Simulation summary

r²SCAN+rVV10 run on Sr2Ca3V3O13 [P-6] finished: net moment = 0.00 μB/atom
r²SCAN+U run on infinite-layer FeSrO2 finished: net moment = 0.00 μB/atom